Computed values

amorphous HfF4 model, ligand transfer F* + SiCl2(CH3)2 → Cl* + SiFCl(CH3)2, which hands Cl to a top Hf atom (originally bonded to 6 F), 1.39 nm² slab cell; ωB97M-V//r2SCAN+rVV10 (remark: not checked against measurements; one site of one small amorphous model); energy of the deepest minimum found relative to the separated reactants -1.25 eV; ΔEr from the lowest-energy bound state found to the separated products 0.97 eV